First-principles data

| compound | symmetry | system | functional | V/N [Å³/atom] |
|---|---|---|---|---|
| Sr₂CrNbO₆ | #12 | alternating spin-up and spin-down (010) planes | PBEsol | 12.0 |
| Mn₂AgAl₃ | #123 | -4.5% [001] uniaxial strain | PBEsol | 13.5 |